Relaxed structures from a DFT study of a Si dangling bond (backed by two O and one Si) near the interface of SiO2 on Si(111)

They can include metastable forms and reference structures, such as a clean host or a free molecule. Learned potentials proposed many of the starting structures, and made any amorphous part.

A reaction's end (H7O85Si182, charge +1), relaxed in r2SCAN:
274
Lattice="11.5491 0 0 0 13.3358 0 -0.2515 0.7446 30.4363" pbc="T T T"
Si 7.609 0.2 0.639
Si 9.534 3.624 0.553
Si 11.433 0.284 0.687
Si 1.95 3.45 0.725
Si 0.026 6.898 0.726
Si 3.744 6.93 0.729
Si 1.847 10.276 0.705
Si 5.606 10.332 0.69
Si 9.585 10.26 0.666
Si 3.775 0.388 0.765
Si 5.666 3.598 0.802
Si 7.609 6.851 0.835
Si 7.588 9.165 1.339
Si 7.638 2.462 1.381
Si 11.452 2.509 1.429
Si 1.844 12.52 1.421
Si 1.889 5.714 1.479
Si 9.603 5.807 1.473
Si 11.489 9.136 1.477
Si 3.746 9.153 1.506
Si 5.668 12.525 1.493
Si 9.537 12.471 1.47
Si 5.651 5.815 1.567
Si 3.813 2.499 1.737
Si 7.613 9.159 3.741
Si 7.639 2.474 3.772
Si 11.466 2.497 3.807
Si 1.867 5.774 3.842
Si 9.58 5.805 3.829
Si 11.473 9.143 3.829
Si 1.842 12.5 3.797
Si 5.686 12.502 3.848
Si 9.543 12.482 3.823
Si 5.678 5.822 3.899
Si 3.767 9.155 3.852
Si 3.786 2.489 4.028
Si 1.819 1.365 4.647
Si 9.548 1.372 4.598
Si 7.635 4.699 4.587
Si 11.482 4.697 4.638
Si 1.845 8.017 4.601
Si 9.53 8.044 4.584
Si 5.704 8.061 4.615
Si 3.754 11.386 4.62
Si 7.614 11.365 4.591
Si 11.472 11.375 4.598
Si 5.737 1.37 4.663
Si 3.772 4.72 4.717
Si 7.636 4.71 6.949
Si 1.829 1.363 7.006
Si 5.724 1.366 7.008
Si 9.548 1.372 6.961
Si 3.777 4.715 7.045
Si 11.481 4.706 6.987
Si 1.851 8.031 6.956
Si 9.541 8.045 6.958
Si 5.705 8.058 6.972
Si 3.765 11.383 6.982
Si 7.625 11.365 6.955
Si 11.469 11.375 6.958
Si 9.548 3.596 7.744
Si 11.473 6.936 7.748
Si 1.834 10.253 7.742
Si 7.638 0.244 7.764
Si 11.451 0.25 7.779
Si 3.775 0.268 7.778
Si 1.843 3.591 7.783
Si 5.722 3.598 7.759
Si 3.777 6.946 7.768
Si 7.617 6.933 7.754
Si 5.696 10.277 7.761
Si 9.548 10.265 7.757
Si 11.449 0.248 10.139
Si 3.778 0.268 10.146
Si 1.851 3.597 10.132
Si 5.733 3.6 10.104
Si 9.55 3.603 10.094
Si -0.061 6.942 10.11
Si 3.781 6.939 10.116
Si 7.614 6.944 10.119
Si 1.83 10.248 10.098
Si 5.701 10.277 10.119
Si 9.552 10.271 10.127
Si 7.632 13.581 10.117
Si 3.8 2.518 10.884
Si 7.647 2.467 10.884
Si 11.458 2.485 10.885
Si 1.863 5.821 10.908
Si 5.69 5.811 10.907
Si 9.553 5.838 10.853
Si -0.09 9.147 10.938
Si 3.765 9.162 10.876
Si 7.626 9.172 10.911
Si 1.837 12.464 10.879
Si 5.706 12.488 10.932
Si 9.525 12.481 10.962
Si -0.089 2.479 13.232
Si 3.828 2.543 13.233
Si 7.667 2.463 13.234
Si 9.553 5.859 13.195
Si 3.764 9.163 13.217
Si 1.83 12.445 13.226
Si 1.887 5.834 13.275
Si 5.688 5.806 13.271
Si -0.101 9.142 13.317
Si 7.63 9.181 13.274
Si 5.709 12.488 13.3
Si 9.501 12.488 13.34
Si 1.893 1.379 13.831
Si -0.075 4.724 13.949
Si 7.662 4.697 13.931
Si 5.723 1.403 14.024
Si 5.692 8.052 13.959
Si 3.768 11.365 14.03
Si 9.569 1.387 14.13
Si 9.501 8.03 14.12
Si 1.865 8.051 14.054
Si 11.428 11.378 14.073
Si 3.772 4.725 14.182
Si 7.587 11.362 14.204
Si 1.937 1.253 16.111
Si 7.704 4.676 16.247
Si 11.238 4.916 16.259
Si 5.687 8.045 16.278
Si 5.728 1.414 16.365
Si 1.884 8.052 16.408
Si 3.751 11.326 16.379
Si 11.373 11.354 16.431
Si 9.614 1.401 16.529
Si 9.43 7.992 16.514
Si 3.87 4.767 16.636
Si 7.544 11.345 16.633
H 1.036 4.304 16.826
Si 3.833 13.557 17.049
Si 1.771 10.285 17.119
Si 0.064 13.599 17.1
Si 5.852 3.629 17.179
Si 7.44 6.796 17.18
Si -0.078 7.038 17.194
Si 7.606 13.652 17.205
Si 2.159 3.245 17.263
Si 9.576 3.659 17.285
Si 3.844 7.075 17.346
Si 5.562 10.154 17.306
Si 9.481 10.186 17.334
H 3.752 13.629 18.526
O 6.918 6.464 18.731
O 1.655 10.319 18.748
O 0.568 13.755 18.669
O 7.409 0.558 18.824
O 1.669 2.91 18.785
O 6.186 3.86 18.784
O 9.759 3.921 18.905
O 4.128 7.452 18.944
O 5.24 9.856 18.915
O 9.568 9.927 18.973
Si 0.152 6.851 19.522
Si 1.232 1.557 19.608
Si 6.576 5.168 19.678
H 1.194 5.849 19.848
Si 4.536 8.739 19.893
O 7.987 11.671 20.039
O 10.24 6.304 20.052
O 0.603 8.302 20.131
Si 9.537 4.841 20.244
Si 1.614 9.584 20.181
Si 8.033 13.276 20.17
O 2.54 0.979 20.339
O 9.546 13.796 20.342
Si 8.905 10.386 20.382
O 7.944 4.903 20.493
O 3.139 9.207 20.556
O 0.129 1.916 20.717
O 5.31 5.367 20.672
O 7.986 9.252 21.065
O 5.535 8.494 21.158
O 1.107 10.673 21.244
Si 10.629 0.913 21.448
O 10.044 10.763 21.441
O 7.218 13.745 21.445
O 10.193 4.195 21.546
O 4.789 1.365 21.552
Si 3.195 1.41 21.75
Si -0.126 11.318 22.047
O -0.147 12.932 21.963
O 2.723 2.912 22.145
Si 6.712 9.18 22.069
Si 5.184 5.522 22.285
Si 6.053 0.874 22.421
O 9.99 1.81 22.639
O 1.362 6.803 22.588
O 6.303 10.656 22.594
O 6.629 6.124 22.669
O 3.924 6.451 22.736
Si 10.447 3.359 22.896
O 2.692 13.734 22.912
H 0.589 7.221 22.977
O 5.117 4.115 23.078
O 0.439 3.379 23.277
O 6.638 2.038 23.354
O 5.586 13.007 23.361
Si 2.008 3.364 23.54
O 7.093 8.43 23.47
Si 2.543 6.337 23.603
O -0.009 10.857 23.574
Si 6.043 11.57 23.903
Si 7.015 6.907 24.017
Si 6.006 3.284 24.14
O 9.709 4.047 24.136
O 2.46 4.798 24.056
Si 2.292 0.696 24.465
O 8.421 6.353 24.627
O 2.385 2.29 24.686
O 0.76 13.612 24.703
O 7.229 4.084 24.793
O 4.822 11.039 24.809
O 2.299 10.883 24.942
O 7.35 11.729 24.857
H 9.871 13.069 24.862
O 2.373 7.145 25.003
Si 0.718 10.586 24.982
Si 8.645 4.79 25.07
O 5.783 6.614 25.05
O 0.582 9.021 25.298
O 5.048 2.829 25.355
O 3.316 13.237 25.426
Si 3.549 11.643 25.606
Si 11.106 13.061 25.642
Si 1.478 7.936 26.093
O 0.021 11.555 26.072
Si 7.548 11.972 26.451
O 9.084 4.678 26.619
Si 5.73 6.256 26.639
O 7.521 13.543 26.823
Si 5.088 3.236 26.923
O 8.953 11.3 26.898
O 10.916 13.98 26.945
O 5.8 4.691 27.025
O 0.355 7.124 26.959
O 7.042 7.019 27.15
O 2.489 8.596 27.175
O 3.76 11.393 27.191
O 4.36 6.781 27.281
O 6.371 11.249 27.259
O 3.621 3.306 27.57
O 5.903 2.11 27.732
O 8.467 2.428 27.791
O 10.923 3.165 27.8
O 10.641 9.369 27.791
Si 7.302 1.347 27.949
O 1.548 1.765 27.907
Si 9.408 3.723 27.889
Si -0.052 1.667 28.037
Si 3.766 8.074 28.024
O 4.919 9.2 28.05
Si 5.033 10.809 28.009
O 9.474 7.047 28.088
Si 10.914 7.78 28.072
Si 9.32 10.269 28.087
O 8.076 9.234 28.246
Si 7.974 7.622 28.288
Si 2.677 2.626 28.678
O 9.207 4.444 29.33
O 7.332 0.719 29.437
O 11.068 1.087 29.482
O 0.021 7.605 29.531
O 3.356 7.679 29.524
O 9.478 11.105 29.457
O 5.084 11.351 29.52
O 3.505 1.57 29.601
O 1.978 3.806 29.566
H 1.61 10.975 29.649
O 7.275 7.213 29.67
H 5.249 4.362 29.757

A reaction's end (H7O85Si182, charge +1), relaxed in r2SCAN:
274
Lattice="11.5491 0 0 0 13.3358 0 -0.2515 0.7446 30.4363" pbc="T T T"
Si 7.611 0.199 0.647
Si 9.538 3.627 0.559
Si 11.434 0.282 0.683
Si 1.951 3.45 0.727
Si 0.027 6.899 0.726
Si 3.748 6.933 0.73
Si 1.848 10.274 0.707
Si 5.604 10.334 0.686
Si 9.585 10.261 0.665
Si 3.776 0.388 0.768
Si 5.667 3.598 0.804
Si 7.611 6.852 0.834
Si 7.586 9.166 1.336
Si 7.64 2.463 1.382
Si 11.454 2.507 1.429
Si 1.845 12.519 1.421
Si 1.891 5.715 1.477
Si 9.604 5.809 1.476
Si 11.488 9.136 1.478
Si 3.747 9.153 1.51
Si 5.668 12.525 1.497
Si 9.54 12.471 1.471
Si 5.653 5.815 1.567
Si 3.814 2.499 1.739
Si 7.611 9.158 3.74
Si 7.639 2.472 3.774
Si 11.466 2.493 3.807
Si 1.867 5.773 3.841
Si 9.579 5.803 3.831
Si 11.472 9.141 3.83
Si 1.841 12.497 3.797
Si 5.683 12.5 3.849
Si 9.543 12.48 3.824
Si 5.678 5.82 3.899
Si 3.768 9.152 3.855
Si 3.785 2.487 4.03
Si 1.818 1.362 4.647
Si 9.548 1.369 4.6
Si 7.634 4.697 4.589
Si 11.482 4.694 4.637
Si 1.843 8.014 4.602
Si 9.528 8.042 4.584
Si 5.705 8.057 4.618
Si 3.753 11.384 4.622
Si 7.612 11.363 4.588
Si 11.472 11.372 4.599
Si 5.736 1.368 4.665
Si 3.772 4.719 4.716
Si 1.827 1.357 7.005
Si 5.721 1.363 7.009
Si 9.546 1.369 6.963
Si 3.775 4.712 7.044
Si 7.634 4.705 6.951
Si 11.48 4.7 6.986
Si 1.848 8.027 6.958
Si 9.538 8.04 6.958
Si 5.706 8.052 6.976
Si 3.762 11.379 6.984
Si 7.62 11.364 6.951
Si 11.466 11.372 6.958
Si 9.546 3.592 7.746
Si 11.47 6.93 7.749
Si 1.831 10.249 7.742
Si 9.541 10.262 7.75
Si 7.635 0.24 7.764
Si 11.449 0.245 7.779
Si 3.772 0.264 7.781
Si 1.842 3.585 7.78
Si 5.719 3.595 7.76
Si 3.776 6.942 7.769
Si 7.618 6.926 7.761
Si 5.694 10.272 7.759
Si 3.774 0.265 10.15
Si 1.847 3.586 10.127
Si 5.728 3.594 10.106
Si 9.548 3.597 10.096
Si -0.066 6.93 10.111
Si 3.779 6.931 10.117
Si 7.619 6.931 10.13
Si 1.825 10.247 10.098
Si 5.698 10.272 10.117
Si 9.537 10.271 10.116
Si 7.627 13.577 10.116
Si 11.445 13.58 10.139
Si 3.796 2.514 10.892
Si 7.643 2.463 10.885
Si 11.455 2.479 10.886
Si 1.861 5.809 10.903
Si 5.689 5.804 10.909
Si 9.557 5.823 10.878
Si 11.442 9.146 10.914
Si 3.762 9.158 10.869
Si 7.62 9.162 10.911
Si 1.832 12.461 10.883
Si 5.702 12.483 10.931
Si 9.519 12.477 10.96
Si -0.088 2.477 13.23
Si 3.815 2.537 13.242
Si 7.662 2.455 13.234
Si 9.575 5.827 13.225
Si 3.763 9.169 13.21
Si 1.825 12.448 13.231
Si 1.871 5.79 13.267
Si 5.69 5.787 13.272
Si 7.62 9.171 13.277
Si 11.405 9.152 13.286
Si 5.706 12.486 13.299
Si 9.494 12.486 13.338
Si 1.882 1.373 13.855
Si 7.664 4.686 13.94
Si 1.836 8.038 13.946
Si 5.678 8.033 13.948
Si 5.716 1.4 14.026
Si -0.066 4.695 14.021
Si 3.762 11.367 14.029
Si 9.567 1.385 14.127
Si 9.488 8.007 14.121
Si 11.422 11.379 14.072
Si 3.775 4.726 14.195
Si 7.582 11.353 14.202
Si 1.928 1.347 16.139
Si 1.547 8.214 16.239
Si 7.706 4.649 16.254
Si 5.742 8.081 16.268
Si 5.725 1.384 16.368
Si -0.017 4.707 16.367
Si 3.747 11.354 16.378
Si 11.336 11.4 16.433
Si 9.597 1.417 16.523
Si 9.438 7.958 16.519
Si 7.547 11.335 16.632
Si 3.806 4.647 16.657
H 2.73 7.443 16.983
Si 1.746 10.366 17.113
Si 0.057 13.648 17.09
Si 3.797 13.589 17.057
Si 1.801 3.446 17.186
Si 5.85 3.591 17.188
Si 7.455 6.771 17.17
Si -0.123 6.912 17.188
Si 7.613 13.64 17.202
Si 9.626 3.679 17.261
Si 5.553 10.172 17.319
Si 9.481 10.161 17.333
Si 4.167 6.881 17.456
H 3.755 13.615 18.536
O 6.883 6.436 18.711
O 1.688 10.295 18.737
O 0.543 13.791 18.667
O 7.418 0.537 18.822
O 1.506 3 18.756
O 6.188 3.831 18.794
O 9.755 3.916 18.896
O 5.241 9.842 18.924
O 4.209 7.402 19.005
O 9.565 9.911 18.971
Si 0.172 6.849 19.519
Si 1.191 1.633 19.58
Si 6.583 5.139 19.682
H 1.232 5.872 19.855
Si 4.566 8.735 19.926
O 10.269 6.288 20.053
O 0.596 8.311 20.122
O 7.993 11.657 20.053
Si 9.552 4.827 20.237
Si 1.624 9.575 20.176
Si 8.033 13.265 20.175
O 2.539 1.095 20.28
Si 8.919 10.375 20.385
O 9.543 13.784 20.363
O 7.959 4.915 20.487
O 3.143 9.167 20.547
O 0.117 1.919 20.74
O 5.323 5.344 20.684
O 8.009 9.24 21.08
O 5.554 8.508 21.193
O 1.135 10.678 21.232
O 10.071 10.749 21.427
O 7.201 13.74 21.436
Si 10.631 0.905 21.462
O 4.782 1.388 21.535
O 10.184 4.179 21.549
Si 3.185 1.466 21.71
Si -0.105 11.313 22.04
O -0.138 12.924 21.967
O 2.737 2.966 22.14
Si 6.745 9.184 22.094
Si 5.193 5.518 22.296
Si 6.035 0.877 22.407
O 1.379 6.824 22.587
O 6.342 10.664 22.605
O 9.995 1.796 22.661
O 6.636 6.13 22.671
O 3.932 6.449 22.737
Si 10.45 3.348 22.901
O 2.667 13.775 22.858
H 0.592 7.214 22.975
O 5.124 4.12 23.1
O 0.444 3.384 23.276
O 5.562 13.003 23.339
O 6.628 2.028 23.353
Si 2.013 3.383 23.539
O 7.116 8.429 23.493
Si 2.552 6.349 23.608
O 0.01 10.842 23.562
Si 6.05 11.586 23.902
Si 7.025 6.903 24.025
O 9.718 4.04 24.144
O 2.451 4.816 24.073
Si 6.012 3.274 24.152
Si 2.293 0.706 24.424
O 8.427 6.341 24.635
O 2.397 2.296 24.671
O 0.766 13.619 24.682
O 7.24 4.067 24.802
O 4.834 11.034 24.803
O 2.309 10.871 24.939
O 7.35 11.766 24.859
H 9.878 13.075 24.854
O 2.385 7.164 25.005
Si 0.727 10.584 24.978
Si 8.653 4.779 25.077
O 5.787 6.609 25.051
O 0.579 9.023 25.305
O 5.057 2.819 25.369
O 3.323 13.235 25.369
Si 3.557 11.646 25.587
Si 11.116 13.07 25.628
Si 1.481 7.943 26.097
O 0.032 11.563 26.059
Si 7.554 11.989 26.455
O 9.091 4.673 26.627
Si 5.731 6.261 26.642
O 7.532 13.558 26.833
Si 5.093 3.239 26.933
O 8.956 11.307 26.895
O 10.928 13.988 26.932
O 5.8 4.697 27.029
O 0.361 7.126 26.961
O 7.043 7.026 27.149
O 2.487 8.606 27.181
O 3.767 11.42 27.177
O 4.362 6.792 27.28
O 6.376 11.265 27.262
O 3.625 3.309 27.575
O 5.912 2.121 27.75
O 8.478 2.432 27.818
O 10.933 3.166 27.808
O 10.643 9.373 27.79
O 1.556 1.763 27.909
Si 9.42 3.726 27.9
Si 7.309 1.354 27.965
Si -0.044 1.665 28.035
Si 3.77 8.086 28.024
O 4.917 9.217 28.037
Si 5.032 10.826 28.002
O 9.476 7.052 28.083
Si 10.917 7.784 28.07
Si 9.322 10.274 28.084
O 8.078 9.24 28.242
Si 7.977 7.628 28.286
Si 2.681 2.626 28.682
O 9.221 4.456 29.337
O 7.331 14.05 29.446
O 11.072 1.078 29.477
O 0.019 7.609 29.531
O 3.367 7.691 29.525
O 9.479 11.108 29.456
O 5.074 11.358 29.517
O 3.51 1.57 29.605
O 1.979 3.805 29.569
O 7.28 7.217 29.668
H 1.613 10.971 29.651
H 5.249 4.361 29.759

A reaction's end (H7O85Si182, charge +1), relaxed in r2SCAN:
274
Lattice="11.5491 0 0 0 13.3358 0 -0.2515 0.7446 30.4363" pbc="T T T"
Si 7.612 0.202 0.638
Si 9.543 3.627 0.551
Si 11.438 0.29 0.684
Si 1.957 3.455 0.723
Si 0.029 6.902 0.733
Si 3.752 6.936 0.743
Si 1.855 10.279 0.705
Si 5.606 10.336 0.678
Si 9.589 10.263 0.655
Si 3.78 0.393 0.762
Si 5.674 3.604 0.802
Si 7.612 6.854 0.837
Si 7.591 9.17 1.33
Si 7.646 2.466 1.378
Si 11.46 2.514 1.429
Si 1.85 12.525 1.418
Si 1.895 5.718 1.482
Si 9.607 5.809 1.475
Si 11.493 9.142 1.473
Si 3.753 9.159 1.513
Si 5.672 12.527 1.49
Si 9.543 12.475 1.464
Si 5.658 5.818 1.575
Si 3.821 2.504 1.734
Si 7.621 9.165 3.735
Si 7.649 2.477 3.771
Si 11.476 2.501 3.807
Si 1.876 5.778 3.844
Si 9.588 5.808 3.83
Si 11.482 9.149 3.825
Si 1.852 12.505 3.795
Si 5.694 12.504 3.845
Si 9.552 12.485 3.818
Si 5.688 5.825 3.906
Si 3.778 9.16 3.856
Si 3.796 2.493 4.026
Si 1.829 1.369 4.646
Si 9.558 1.375 4.597
Si 7.644 4.7 4.591
Si 11.491 4.7 4.64
Si 1.853 8.022 4.599
Si 9.539 8.049 4.578
Si 5.716 8.065 4.617
Si 3.764 11.391 4.622
Si 7.623 11.369 4.588
Si 11.482 11.38 4.596
Si 5.746 1.373 4.66
Si 3.781 4.723 4.72
Si 1.841 1.367 7.005
Si 5.735 1.369 7.006
Si 9.56 1.375 6.961
Si -0.057 4.708 6.988
Si 3.788 4.719 7.047
Si 7.647 4.711 6.953
Si 1.862 8.036 6.954
Si 5.721 8.062 6.975
Si 9.554 8.05 6.95
Si 3.777 11.386 6.984
Si 7.637 11.369 6.953
Si 11.482 11.38 6.956
Si 9.56 3.597 7.747
Si -0.065 6.941 7.743
Si 1.846 10.258 7.742
Si 7.649 0.247 7.763
Si 3.786 0.272 7.778
Si 11.463 0.253 7.778
Si 1.855 3.594 7.784
Si 5.732 3.6 7.762
Si 7.636 6.936 7.753
Si 3.79 6.952 7.766
Si 5.71 10.281 7.763
Si 9.561 10.269 7.754
Si 7.644 0.248 10.116
Si 3.791 0.27 10.147
Si 11.463 0.252 10.139
Si 1.862 3.599 10.133
Si 5.744 3.6 10.108
Si 9.565 3.604 10.097
Si -0.048 6.945 10.103
Si 3.796 6.946 10.113
Si 7.645 6.947 10.118
Si 1.845 10.252 10.099
Si 5.719 10.28 10.123
Si 9.57 10.276 10.123
Si -0.077 2.487 10.889
Si 3.808 2.518 10.891
Si 7.66 2.47 10.885
Si 1.876 5.827 10.899
Si 5.714 5.821 10.887
Si 9.579 5.834 10.868
Si -0.074 9.149 10.936
Si 3.781 9.169 10.878
Si 7.649 9.174 10.91
Si 1.849 12.468 10.882
Si 5.72 12.492 10.935
Si 9.538 12.485 10.959
Si -0.075 2.486 13.236
Si 3.831 2.53 13.243
Si 7.679 2.466 13.235
Si 5.731 5.826 13.244
Si 9.599 5.845 13.214
Si 3.78 9.172 13.22
Si 1.843 12.448 13.23
Si 1.885 5.843 13.263
Si -0.085 9.14 13.314
Si 7.662 9.182 13.274
Si 5.723 12.491 13.304
Si 9.514 12.493 13.336
Si 1.889 1.373 13.864
Si 7.687 4.702 13.923
Si 5.716 8.067 13.949
Si 5.736 1.408 14.03
Si -0.041 4.711 14.006
Si 3.781 11.373 14.038
Si 9.581 1.39 14.13
Si 3.797 4.747 14.109
Si 9.529 8.018 14.127
Si 1.883 8.056 14.055
Si -0.111 11.376 14.066
Si 7.605 11.363 14.201
Si 1.915 1.256 16.153
Si 7.747 4.692 16.237
Si 5.75 8.096 16.267
Si 5.726 1.418 16.373
Si -0.061 4.783 16.354
Si 1.893 8.064 16.412
Si 11.368 11.334 16.422
Si 3.753 11.357 16.388
Si 9.608 1.415 16.528
Si 4.086 4.939 16.497
Si 9.496 7.95 16.523
Si 7.571 11.347 16.629
Si 1.775 10.298 17.122
Si 0.028 13.567 17.111
Si 3.824 13.589 17.084
Si 1.497 3.281 17.189
Si 5.911 3.633 17.177
H 2.912 4.106 17.24
Si 7.474 6.808 17.179
Si -0.017 6.967 17.218
Si 7.614 13.654 17.204
Si 9.624 3.686 17.263
Si 3.889 7.164 17.323
Si 9.495 10.149 17.33
Si 5.579 10.196 17.311
H 3.778 13.624 18.562
O 6.928 6.479 18.722
O 1.639 10.34 18.75
O 0.479 13.698 18.703
O 7.411 0.537 18.825
O 1.29 2.927 18.768
O 6.196 3.879 18.784
O 9.741 3.936 18.893
O 4.146 7.488 18.932
O 5.255 9.885 18.919
O 9.564 9.89 18.969
Si 1.1 1.544 19.621
Si 0.187 6.85 19.553
Si 6.587 5.189 19.68
H 1.24 5.872 19.911
Si 4.538 8.772 19.892
O 7.978 11.632 20.022
O 10.275 6.292 20.075
O 0.606 8.32 20.145
Si 9.546 4.838 20.244
Si 1.606 9.608 20.184
Si 7.995 13.235 20.179
O 2.503 1.09 20.262
Si 8.895 10.348 20.374
O 9.492 13.766 20.415
O 7.953 4.932 20.5
O 3.137 9.241 20.546
O 5.314 5.385 20.667
O 0.076 1.84 20.812
O 7.972 9.221 21.062
O 5.516 8.51 21.168
O 1.095 10.699 21.247
O 10.03 10.71 21.439
O 7.133 13.674 21.431
Si 10.556 0.869 21.54
O 4.74 1.362 21.529
O 10.183 4.152 21.536
Si 3.145 1.45 21.701
O 2.704 2.951 22.128
Si 6.703 9.183 22.073
Si -0.159 11.277 22.073
O 11.314 12.888 22.064
Si 5.173 5.528 22.281
Si 5.991 0.855 22.406
O 1.347 6.831 22.615
O 6.316 10.671 22.583
O 9.927 1.802 22.708
O 6.611 6.138 22.675
O 3.904 6.442 22.735
O 2.619 13.756 22.842
Si 10.425 3.35 22.909
H 0.581 7.249 23.017
O 5.109 4.117 23.066
O 6.601 2.021 23.322
O 0.418 3.339 23.288
O 5.522 13 23.364
Si 1.99 3.362 23.535
O 7.068 8.442 23.484
Si 2.53 6.337 23.615
O -0.031 10.773 23.583
Si 6.027 11.573 23.895
Si 6.99 6.918 24.026
Si 5.997 3.275 24.121
O 9.717 4.096 24.133
O 2.423 4.798 24.061
Si 2.273 0.684 24.417
O 8.391 6.362 24.642
O 2.392 2.274 24.661
O 0.749 13.601 24.693
O 7.232 4.065 24.764
O 4.817 11.004 24.796
O 7.332 11.752 24.848
O 2.29 10.844 24.932
H 9.866 13.049 24.874
O 2.381 7.133 25.025
Si 0.709 10.549 24.991
Si 8.63 4.798 25.068
O 5.759 6.618 25.058
O 5.047 2.825 25.344
O 0.571 8.99 25.327
O 3.308 13.208 25.351
Si 3.54 11.62 25.577
Si 11.107 13.046 25.644
Si 1.476 7.912 26.116
O 0.026 11.54 26.07
Si 7.544 11.974 26.444
O 9.063 4.674 26.619
Si 5.721 6.254 26.645
O 7.534 13.542 26.826
Si 5.089 3.231 26.911
O 8.944 11.285 26.883
O 10.926 13.966 26.947
O 5.803 4.686 27.013
O 0.354 7.098 26.979
O 7.034 7.018 27.153
O 2.48 8.584 27.195
O 3.754 11.402 27.168
O 4.357 6.771 27.304
O 6.364 11.257 27.253
O 3.624 3.306 27.562
O 5.903 2.104 27.72
O 8.466 2.428 27.806
O 10.92 3.162 27.777
O 10.634 9.357 27.788
O 1.551 1.771 27.905
Si 9.408 3.722 27.886
Si 7.302 1.344 27.951
Si -0.049 1.668 28.03
Si 3.768 8.074 28.035
O 4.914 9.206 28.032
Si 5.023 10.816 27.995
O 9.466 7.04 28.093
Si 10.908 7.77 28.078
Si 9.315 10.262 28.079
O 8.069 9.231 28.247
Si 7.967 7.619 28.29
Si 2.681 2.63 28.675
O 9.224 4.445 29.328
O 9.478 11.106 29.446
O 7.322 14.052 29.438
O 11.07 1.1 29.48
O 0.015 7.605 29.538
O 3.37 7.692 29.54
O 5.067 11.351 29.509
O 3.51 1.575 29.598
O 1.984 3.813 29.563
H 1.624 10.976 29.649
O 7.27 7.211 29.673
H 5.258 4.372 29.757
